When K2TiF6 (space group P63mc) is calculated with r²SCAN, the EFG Vzz (Ti) is 0.86 ×10²¹ V/m², the Ti-site field-gradient asymmetry parameter is 0.00, the absolute value of the nuclear quadrupole coupling constant of titanium is 5.15 MHz and the Ti NQR frequency ν_NQR (highest line) is 1.10 MHz.
When Li2MnBr4 (space group Cmmm) is calculated with r²SCAN+U, the EFG Vzz (Li) is 0.00 ×10²¹ V/m², the EFG Vzz (Mn) is 0.32 ×10²¹ V/m², the Mn-site field-gradient asymmetry parameter is 0.02, the absolute value of the nuclear quadrupole coupling constant of manganese is 2.55 MHz and the Mn NQR frequency ν_NQR (highest line) is 0.764 MHz.
When Y2MgMnO6 (space group P21/c) is calculated with r²SCAN+U, the EFG Vzz (Mn) is 1.20 ×10²¹ V/m², the Mn-site field-gradient asymmetry parameter is 0.34, the absolute value of the nuclear quadrupole coupling constant of manganese is 9.55 MHz and the Mn NQR frequency ν_NQR (highest line) is 2.80 MHz.
We ran r²SCAN on AgZnGa2 (space group Pmna) and found that its EFG Vzz (Ga) is 6.44 ×10²¹ V/m², its Ga-site field-gradient asymmetry parameter is 0.35, its absolute value of the nuclear quadrupole coupling constant of gallium is 26.6 MHz and its Ga NQR frequency ν_NQR (highest line) is 13.6 MHz.
When ThHfCo2H6 (space group R-3m) is calculated with r²SCAN, the EFG Vzz (H) is 0.40 ×10²¹ V/m², the H-site field-gradient asymmetry parameter is 0.49, the absolute value of the nuclear quadrupole coupling constant of hydrogen is 0.028 MHz and the H NQR frequency ν_NQR (highest line) is 0.024 MHz.
When LaAg(CO3)2 (space group C2/c) is calculated with r²SCAN, the EFG Vzz (Ag) is -16.2 ×10²¹ V/m², the Ag-site field-gradient asymmetry parameter is 0.28, the EFG Vzz (La) is -7.77 ×10²¹ V/m², the La-site field-gradient asymmetry parameter is 0.89, the absolute value of the nuclear quadrupole coupling constant of lanthanum is 38.7 MHz and the La NQR frequency ν_NQR (highest line) is 7.59 MHz.
When Cm3SiS6Cl (space group P21) is calculated with r²SCAN, the EFG Vzz (Si) is -0.97 ×10²¹ V/m², the Si-site field-gradient asymmetry parameter is 0.15, the EFG Vzz (Cl) is -7.02 ×10²¹ V/m², the Cl-site field-gradient asymmetry parameter is 0.36, the absolute value of the nuclear quadrupole coupling constant of chlorine is 13.9 MHz and the Cl NQR frequency ν_NQR (highest line) is 7.08 MHz.
When SrYInBr6 (space group P-31c) is calculated with r²SCAN+rVV10, the EFG Vzz (Sr) is 1.63 ×10²¹ V/m², the Sr-site field-gradient asymmetry parameter is 0.00, the absolute value of the nuclear quadrupole coupling constant of strontium is 12.0 MHz, the Sr NQR frequency ν_NQR (highest line) is 2.00 MHz, the EFG Vzz (Y) is -0.062 ×10²¹ V/m² and the Y-site field-gradient asymmetry parameter is 0.00.
We ran r²SCAN on Cs3Sr2F7 (space group I4/mmm) and found that its EFG Vzz (Sr) is -0.137 ×10²¹ V/m², its Sr-site field-gradient asymmetry parameter is 0.00, its absolute value of the nuclear quadrupole coupling constant of strontium is 1.01 MHz and its Sr NQR frequency ν_NQR (highest line) is 0.168 MHz.
When Fr2MnVS4 (space group C2/c) is calculated with r²SCAN+rVV10, the EFG Vzz (Fr) is 13.4 ×10²¹ V/m², the Fr-site field-gradient asymmetry parameter is 0.36, the EFG Vzz (Mn) is -4.09 ×10²¹ V/m², the Mn-site field-gradient asymmetry parameter is 0.37, the absolute value of the nuclear quadrupole coupling constant of manganese is 32.7 MHz and the Mn NQR frequency ν_NQR (highest line) is 9.56 MHz.
When RbK3Pt2As2 (space group Pm) is calculated with r²SCAN+rVV10, the EFG Vzz (Rb) is -4.81 ×10²¹ V/m², the Rb-site field-gradient asymmetry parameter is 0.29, the absolute value of the nuclear quadrupole coupling constant of rubidium is 15.5 MHz and the Rb NQR frequency ν_NQR (highest line) is 7.86 MHz.
When Ni5Cu2Al (space group I4/mmm) is calculated with r²SCAN, the EFG Vzz (Cu) is -0.02 ×10²¹ V/m², the EFG Vzz (Al) is -0.47 ×10²¹ V/m², the Al-site field-gradient asymmetry parameter is 0.00, the absolute value of the nuclear quadrupole coupling constant of aluminum is 1.66 MHz and the Al NQR frequency ν_NQR (highest line) is 0.498 MHz.
When rhombohedral AlF3 is calculated with r²SCAN, the EFG Vzz (Al) is -0.085 ×10²¹ V/m², the Al-site field-gradient asymmetry parameter is 0.00, the absolute value of the nuclear quadrupole coupling constant of aluminum is 0.300 MHz, the Al NQR frequency ν_NQR (highest line) is 0.090 MHz, the EFG Vzz (F) is 11.9 ×10²¹ V/m² and the F-site field-gradient asymmetry parameter is 0.12.
We ran r²SCAN on Ca6Ag2Al (space group Fmmm) and found that its EFG Vzz (Ag) is -0.11 ×10²¹ V/m², its Ag-site field-gradient asymmetry parameter is 0.79, its EFG Vzz (Al) is -0.25 ×10²¹ V/m², its Al-site field-gradient asymmetry parameter is 0.05, its absolute value of the nuclear quadrupole coupling constant of aluminum is 0.879 MHz and its Al NQR frequency ν_NQR (highest line) is 0.264 MHz.
When KAu4In2 (space group I4/mcm) is calculated with r²SCAN, the EFG Vzz (K) is 3.52 ×10²¹ V/m², the K-site field-gradient asymmetry parameter is 0.00, the absolute value of the nuclear quadrupole coupling constant of potassium is 5.13 MHz, the K NQR frequency ν_NQR (highest line) is 2.56 MHz, the EFG Vzz (In) is -12.5 ×10²¹ V/m² and the In-site field-gradient asymmetry parameter is 0.64.
We ran r²SCAN on CaFeRuGe2 (space group I-4m2) and found that its EFG Vzz (Ru) is 0.03 ×10²¹ V/m², its EFG Vzz (Ge) is 5.36 ×10²¹ V/m², its Ge-site field-gradient asymmetry parameter is 0.46, its absolute value of the nuclear quadrupole coupling constant of germanium is 25.4 MHz and its Ge NQR frequency ν_NQR (highest line) is 4.16 MHz.
When SbAsTe3 (space group Pnma) is calculated with r²SCAN+rVV10, the EFG Vzz (Sb) is -15.7 ×10²¹ V/m², the Sb-site field-gradient asymmetry parameter is 0.31, the absolute value of the nuclear quadrupole coupling constant of antimony is 206 MHz, the Sb NQR frequency ν_NQR (highest line) is 60.8 MHz, the EFG Vzz (As) is -2.56 ×10²¹ V/m² and the As-site field-gradient asymmetry parameter is 0.73.
When C14H6Br2S4 (space group P21/c) is calculated with r²SCAN+rVV10, the EFG Vzz (Br) is 76.8 ×10²¹ V/m², the Br-site field-gradient asymmetry parameter is 0.06, the absolute value of the nuclear quadrupole coupling constant of bromine is 573 MHz and the Br NQR frequency ν_NQR (highest line) is 287 MHz.
When Y2Co2Ga (space group Cmmm) is calculated with r²SCAN, the EFG Vzz (Y) is -3.07 ×10²¹ V/m², the Y-site field-gradient asymmetry parameter is 0.89, the EFG Vzz (Co) is -3.80 ×10²¹ V/m², the Co-site field-gradient asymmetry parameter is 0.79, the absolute value of the nuclear quadrupole coupling constant of cobalt is 38.6 MHz and the Co NQR frequency ν_NQR (highest line) is 7.71 MHz.
We ran r²SCAN on Sr2YTaO6 (space group C2/m) and found that its EFG Vzz (Ta) is -3.69 ×10²¹ V/m², its Ta-site field-gradient asymmetry parameter is 0.66, its absolute value of the nuclear quadrupole coupling constant of tantalum is 283 MHz and its Ta NQR frequency ν_NQR (highest line) is 57.9 MHz.
We ran r²SCAN+rVV10 on C14H20N2S2 (space group P21/c) and found that its EFG Vzz (N) is -8.01 ×10²¹ V/m², its N-site field-gradient asymmetry parameter is 0.04, its absolute value of the nuclear quadrupole coupling constant of nitrogen is 3.96 MHz, its N NQR frequency ν_NQR (highest line) is 3.00 MHz, its EFG Vzz (S) is 15.3 ×10²¹ V/m² and its S-site field-gradient asymmetry parameter is 0.44.
We ran r²SCAN+rVV10 on Ba3Pb2Cl10 (space group R-3m) and found that its EFG Vzz (Pb) is -5.72 ×10²¹ V/m² and its Pb-site field-gradient asymmetry parameter is 0.00.
We ran r²SCAN on TaNbGe (space group Fmmm) and found that its EFG Vzz (Ta) is -9.90 ×10²¹ V/m², its Ta-site field-gradient asymmetry parameter is 0.98, its absolute value of the nuclear quadrupole coupling constant of tantalum is 759 MHz, its Ta NQR frequency ν_NQR (highest line) is 146 MHz, its EFG Vzz (Nb) is 4.15 ×10²¹ V/m² and its Nb-site field-gradient asymmetry parameter is 0.87.
When Ba2Pt3Si5 (space group Ibam) is calculated with r²SCAN, the EFG Vzz (Ba) is 3.99 ×10²¹ V/m², the Ba-site field-gradient asymmetry parameter is 0.65, the absolute value of the nuclear quadrupole coupling constant of barium is 22.7 MHz and the Ba NQR frequency ν_NQR (highest line) is 12.2 MHz.
We ran r²SCAN+rVV10 on Ca4P2Te (space group Fd-3m) and found that its EFG Vzz (Te) is 0.00 ×10²¹ V/m².
We ran r²SCAN on Y2Mn2GeSiC (space group Cm) and found that its EFG Vzz (Ge) is 8.73 ×10²¹ V/m², its Ge-site field-gradient asymmetry parameter is 0.23, its absolute value of the nuclear quadrupole coupling constant of germanium is 41.4 MHz, its Ge NQR frequency ν_NQR (highest line) is 6.87 MHz, its EFG Vzz (Si) is 3.74 ×10²¹ V/m² and its Si-site field-gradient asymmetry parameter is 0.12.
When ZrPt4Al3 (space group R-3m) is calculated with r²SCAN, the EFG Vzz (Zr) is -2.88 ×10²¹ V/m², the Zr-site field-gradient asymmetry parameter is 0.00, the absolute value of the nuclear quadrupole coupling constant of zirconium is 12.3 MHz and the Zr NQR frequency ν_NQR (highest line) is 3.68 MHz.
When CsLiLa2Te4 (space group Cmcm) is calculated with r²SCAN+rVV10, the EFG Vzz (Cs) is -2.09 ×10²¹ V/m², the Cs-site field-gradient asymmetry parameter is 0.78, the absolute value of the nuclear quadrupole coupling constant of cesium is 0.174 MHz, the Cs NQR frequency ν_NQR (highest line) is 0.035 MHz, the EFG Vzz (Li) is -0.053 ×10²¹ V/m² and the Li-site field-gradient asymmetry parameter is 0.08.
We ran r²SCAN on KVTeO5 (space group P21/c) and found that its EFG Vzz (K) is 1.64 ×10²¹ V/m², its K-site field-gradient asymmetry parameter is 0.24, its absolute value of the nuclear quadrupole coupling constant of potassium is 2.39 MHz, its K NQR frequency ν_NQR (highest line) is 1.21 MHz, its EFG Vzz (V) is 3.31 ×10²¹ V/m² and its V-site field-gradient asymmetry parameter is 1.
When bct Sn (space group I4/mmm) is calculated with r²SCAN, the EFG Vzz (Sn) is 1.38 ×10²¹ V/m² and the Sn-site field-gradient asymmetry parameter is 0.00.
When Na2Ni(SeO3)2 (space group P-3) is calculated with r²SCAN+U, the EFG Vzz (Na) is -0.076 ×10²¹ V/m², the Na-site field-gradient asymmetry parameter is 0.00, the absolute value of the nuclear quadrupole coupling constant of sodium is 0.191 MHz, the Na NQR frequency ν_NQR (highest line) is 0.096 MHz, the EFG Vzz (Ni) is 0.39 ×10²¹ V/m² and the Ni-site field-gradient asymmetry parameter is 0.07.
We ran r²SCAN on AcMg2In2 (space group I4/mmm) and found that its EFG Vzz (In) is 2.87 ×10²¹ V/m², its In-site field-gradient asymmetry parameter is 0.00, its absolute value of the nuclear quadrupole coupling constant of indium is 53.6 MHz and its In NQR frequency ν_NQR (highest line) is 8.93 MHz.